[r2SCAN] V₂AlC/GaP(001) metal-semiconductor junction: γ_int = 0.81 J/m^2
[r2SCAN+rVV10] Cmcm TiSi2(010) on I41/a NbO2(101) (remark: this method failed a lab check: work of separation): work of separation W_sep = 2.16 J/m^2